Calculated properties

cleavage of the Ti–O bond of the titanium silicate cluster model Ti(OSiH3)2(OH)-OSiH3 by HF2⁻ in water, 3 additional explicit H₂O, etchant at 1 mol L⁻¹, path starting with binding of the new group at the metal center / LC-ωPBE-D3(BJ)/SMD//B3LYP-D4 (remark: this method missed its lab check; rough, as its top isn't a saddle; the metal has fewer neighbors than in many solids, so may react far more easily than its film; the metal may hold too few waters; ωB97M-V's barriers on metals are below measured ones; forms with a further bridge, which can be much lower, were left out) / Gibbs free energy of activation ΔG‡ at 25 °C for the greatest climb from the reactants or any previously reached minimum 38.9 kJ/mol / log₁₀(k_TST/s⁻¹) per bond (25 °C, [etchant] = 1 M) 6.0
wurtzite GaN (P63mc), Ca on Ga's site next to interstitial H, charge +1, spin 1/2, about C1 symmetry, nucleus: Ga with 4 N at 1.92 to 1.96 Å, 1.96 Å from the atom with the most spin / DD-PBE0 on HSE06 geometries / ⁶⁹Ga quadrupole coupling constant 19.8 MHz / Voronoi atomic spin population ρ -0.006 electrons
monolayer penta-PdSe2 (free-standing) containing Nb_Pd / r2SCAN+rVV10 (remark: the same atoms are lower as another defect; such values missed their lab check) / E(0/-) - E_VBM 1.39 eV / E_CBM - E(0/-) 0.22 eV / defect level ε(0/-1) with respect to the vacuum level -4.22 eV / E(-/2-) - E_VBM 2.57 eV / E_CBM - E(-/2-) -0.96 eV / defect level ε(-1/-2) with respect to the vacuum level -3.04 eV
gaseous Ni(Me-amd)2, Me-amd: N,N'-dimethylacetamidinate / r2SCAN-D4//ωB97X-D3(BJ) / triplet energy relative to the singlet state 35.5 kJ/mol
rutile TiO2 with 1 V for Ti and 1 N for O in 16 formula units, lowest arrangement found, stress-free, space group Cm, the ideal rutile cell's axes a ≤ b / PBEsol on r2SCAN+rVV10 geometries (remark: not checked against measurements) / average a-axis dynamical effective charge of titanium 6.24 e / average Born dynamical charge of Ti along b 6.24 e / mean Z*cc(Ti) 7.56 e / average a-axis dynamical effective charge of vanadium 5.51 e / average Born dynamical charge of V along b 5.51 e / mean Z*cc(V) 5.71 e
C interstitial (C_i) near the interface, nitrided SiO2 on 4H-SiC polar faces, 1.8 Å into the amorphous SiO2 from interface 1, the Si face, (0001), of 4H-SiC against nitrided SiO2, bonded to 1 C + 1 H at charge +2, bonded to 1 C + 2 Si at charge -2 / HSE06 hybrid DFT (remark: one site in one model; its rebonding leaves an atom further out short of a bond; the defect moves or rebonds away from this site; not converged with the cell's size; this method missed its lab check; includes rebonding) / ΔQ (+2/0) 16.1 amu^½ Å
beta-trisilicon tetranitride, (Ti_Si–V_N) defect complex, N site surrounded by 3 Si atoms averaging 1.74 Å away, m_tot(q = -1) = 0 μB, m_tot(q = -2) = 1 μB, q = -1 not in its ground-state configuration / r2SCAN meta-GGA / ΔQ (-1/-2) 0.96 amu^½ Å / peak atomic displacement for the -1/-2 charge-state pair 0.09 Å
amorphous In-Ga oxide (In:Ga = 1:2), In atom (bonded to 5 O at 2.10 to 2.18 Å), defect-free, quenched sample 4 / HSE06 on r2SCAN geometries (remark: such values missed their lab check, which had only other elements; a learned potential made the glass) / indium-115 quadrupolar coupling C_Q 256 MHz
clean (111) surface of rhodium, band of the Rh-O stretch of O bonded to Mo and Rh (2 modes per cell) at the reacting site before the step MoO2Cl* → MoO2* + Cl* (earlier: MoO2Cl2 dissociates at its bond to Cl), 1.0 nm² supercell / r2SCAN+rVV10 / average length of the stretching bonds 2.104 Å / bond-projected interatomic force constant in Cartesian coordinates 5.0 eV/Å²
PtAl2 (Fm-3m), K migration by the vacancy mechanism, on Al's site, paired with a vacancy of Al / RPBE on r2SCAN geometries (remark: not checked against measurements; activation energies built on it missed their lab check) / activation energy for migration in three dimensions 1.43 eV
amorphous HfSiO4 network, reaction Si-O + H2S → Si-SH + H-O of one molecule with one Si-O bond, for one 1.63 Å Si–O bond chosen for a low-energy transition state, attacked Si bonded to 4 O, leaving O bonded to 1 Si and 1 Hf with a bond angle of 121° / rev-vdW-DF2 on r2SCAN+rVV10 geometries (remark: not checked against measurements; a learned potential made the glass; other bonds change too; the search is unsure in glasses with a metal) / ΔE(free molecule + empty glass → pre-reaction complex) -0.47 eV
amorphous GaZnO_x (Ga/Zn = 2/1), O atom (neighbours Zn at 1.88 Å (which has 4 O), Zn at 1.91 Å (4 O), Zn at 1.95 Å (5 O); 2.32 Å from the defect) at an O vacancy (charge 0; the missing O was bonded to 2 Ga and 2 Zn; nearest metals Ga at 1.4 Å, Ga at 1.6 Å, Zn at 2.1 Å, Zn at 2.6 Å and Ga at 3.4 Å), spectrum broadened by 1 eV, photon energies calibrated using the experimental ZnO peak / r2SCAN with a full core hole (remark: not checked against measurements; a learned potential made the glass) / cross section at the 1st of 4 maxima in the O K-edge NEXAFS spectrum 1.01 Mb / maximum cross-section σ_max of O K-edge absorption peak 2 of 4 0.54 Mb / photoabsorption cross-section σ at the 3rd of 4 O K-edge peaks 0.54 Mb / photoabsorption cross-section σ at O K-edge peak 4 of 4 0.50 Mb